Simulation summary

With DLPNO-CCSD(T)/CBS//B3LYP-D4 plus ωB97M-V/SMD solvation, we obtain for the aqueous cleavage of the Si-Si bond of Si(SiH3)(OH)2-SiH3 (a cluster model of silicon) by OH⁻ (2 further explicit waters, etchant at 1 mol/L, associative path) (remark: this method missed its lab check) a Gibbs free energy of the product complex relative to the separated reactants at 25 °C of -134.4 kJ mol⁻¹. Calculations on the aqueous cleavage of the Si-C bond of SiF3-C(SiH3)3 (a cluster model of SiC or SiCO) by F⁻ (3 further explicit waters, etchant at 1 mol/L, associative path) with ωB97M-V/SMD//B3LYP-D4 (remark: this method missed its lab check) yield a Gibbs free energy of the product complex relative to the separated reactants at 25 °C of -102.5 kJ mol⁻¹. With PBE0-D3(BJ)/SMD//B3LYP-D4, we obtain for the breaking of the Sn-O bond in a cluster model of SnO2, Sn(OH)2F-OSn(OH)3, on reaction with HF2⁻ in the aqueous phase (3 extra explicit H2O, [etchant] = 1 M, incoming ligand coordinates to the metal first) (remark: this method missed its lab check; includes the metal's uptake of water; the metal may hold too few waters; forms with a further bridge, which can be much lower, were left out) a Gibbs free energy of the product complex relative to the separated reactants at 25 °C of -130.7 kJ mol⁻¹. With r2SCAN-D4/SMD//B3LYP-D4, we obtain for the aqueous cleavage of the Si-O bond of Si-OH at a corner of the cage Si4O6, whose other corners bear H (a cluster model of SiO2) by HF2⁻ (associative pathway, 3 additional explicit waters, etchant concentration 1 mol/L) (remark: this method missed its lab check) a Gibbs free energy of the product complex relative to the separated reactants at 25 °C of -12.9 kJ mol⁻¹. With ωB97M-V/C-PCM//B3LYP-D4, we obtain for SiF3–GeH3 + H2O (aqueous Si–Ge cleavage, SiGe cluster model) (associative pathway in pure water, 3 extra explicit H2O) (remark: this method missed its lab check) a Gibbs free energy of the product complex relative to the separated reactants at 25 °C of -77.4 kJ mol⁻¹. With PBE0-D3(BJ)/SMD//B3LYP-D4, we obtain for the cleavage of the Si–Si bond in the Si cluster model SiH2(SiH3)-SiH3 by aqueous OH⁻ (associative pathway, 2 additional explicit waters, etchant concentration 1 mol/L) (remark: this method missed its lab check) a Gibbs free energy of the product complex relative to the separated reactants at 25 °C of -56.4 kJ mol⁻¹. With PBE0-D3(BJ)/SMD//B3LYP-D4, we obtain for the combined attack of HF and H3O⁺ on Si(OH)3-OH with Si–O bond breaking in aqueous medium (associative mechanism, 3 additional explicit waters, preformed etchant complex at 1 mol/L) (remark: this method missed its lab check) a Gibbs free energy of the product complex relative to the separated reactants at 25 °C of -9.3 kJ mol⁻¹. Calculations on the aqueous cleavage of the Ge-O bond of Ge(OH)3-OGe(OH)3 (a cluster model of GeO2) by H3PO4 (4 further explicit waters, etchant at 1 mol/L, associative path) with ωB97M-V/C-PCM//B3LYP-D4 (remark: this method missed its lab check) yield a Gibbs free energy of the product complex relative to the separated reactants at 25 °C of 19.4 kJ mol⁻¹. Calculations on the aqueous cleavage of the Si-O bond of Si(NH2)(OH)2-OSiH3 (a cluster model of silicon oxynitride) by H3PO4 with H3O⁺ (3 further explicit waters, etchant at 1 mol/L, its parts already together, associative path) with LC-ωPBE-D3(BJ)/SMD//B3LYP-D4 (remark: this method missed its lab check) yield a Gibbs free energy of the product complex relative to the separated reactants at 25 °C of 0.6 kJ mol⁻¹. With r2SCAN-D4/SMD//B3LYP-D4, we obtain for the aqueous cleavage of the Si-Si bond of Si(OH)3-SiH2SiH3 (a cluster model of silicon) by OH⁻ (3 further explicit waters, etchant at 1 mol/L, associative path) (remark: this method missed its lab check) a Gibbs free energy of the product complex relative to the separated reactants at 25 °C of -111.1 kJ mol⁻¹. Calculations on the breaking of the Zr-O bond in a cluster model of ZrO2, Zr(OH)3-OZr(OH)3, on reaction with HF2⁻ in the aqueous phase (6 extra explicit H2O, [etchant] = 1 M, incoming ligand coordinates to the metal first) with ωB97M-V/SMD//B3LYP-D4 (remark: this method missed its lab check; includes the metal's uptake of water; the metal may hold too few waters; forms with a further bridge, which can be much lower, were left out) yield a Gibbs free energy of the product complex relative to the separated reactants at 25 °C of -134.5 kJ mol⁻¹. Calculations on the Si-N bond-breaking reaction in wet etching of silicon nitride by aqueous H3PO4 plus H3O⁺ (cluster model Si(NH2)(OH)2-NHSiH3) (associative mechanism, 3 additional explicit waters, preformed etchant complex at 1 mol/L) with LC-ωPBE-D3(BJ)/SMD//B3LYP-D4 (remark: this method missed its lab check) yield a Gibbs free energy of the product complex relative to the separated reactants at 25 °C of -67.1 kJ mol⁻¹. Calculations on the aqueous cleavage of the Zn-O bond of Zn(OH)(H2O)2-OGa(OH)2(H2O) (a cluster model of an oxide of In, Ga, Zn or Sn, such as IGZO or ITO) by acid hydrolysis with H3O⁺ (explicit solvation by 3 extra waters, 1 molar etchant, hydrolytic mechanism) with ωB97M-V/C-PCM//B3LYP-D4 (remark: this method missed its lab check; includes the metal's uptake of water; the metal may hold too few waters; forms with a further bridge, which can be much lower, were left out) yield a Gibbs free energy of the product complex relative to the separated reactants at 25 °C of -56.9 kJ mol⁻¹. Calculations on the aqueous oxidation of the Si-Ge bond of SiH(OH)2-GeH3 (a cluster model of SiGe) by H2O2 with HCl (3 further explicit waters, etchant at 1 mol/L, its parts already together, multistep oxidation) with LC-ωPBE-D3(BJ)/SMD//B3LYP-D4 (remark: this method missed its lab check) yield a Gibbs free energy of the product complex relative to the separated reactants at 25 °C of -466.5 kJ mol⁻¹. Calculations on aqueous-phase scission of the titanium–oxygen bond in Ti(OH)2F-OTi(OH)3 (a molecular model for TiO2) by the F⁻ ion (3 extra explicit H2O, [etchant] = 1 M, incoming ligand coordinates to the metal first) with LC-ωPBE-D3(BJ)/SMD//B3LYP-D4 (remark: this method missed its lab check; includes the metal's uptake of water; the metal may hold too few waters; forms with a further bridge, which can be much lower, were left out) yield a Gibbs free energy of the product complex relative to the separated reactants at 25 °C of 0.8 kJ mol⁻¹. With DLPNO-CCSD(T)/CBS//B3LYP-D4 plus ωB97M-V/SMD solvation, we obtain for the aqueous oxidation of the Si-Si bond of SiH2(NH2)-SiH3 (a cluster model of silicon-rich nitride) by HO2⁻ (1 M etchant, +3 explicit H2O, multi-step oxidation) (remark: this method missed its lab check) a Gibbs free energy of the product complex relative to the separated reactants at 25 °C of -539.3 kJ mol⁻¹.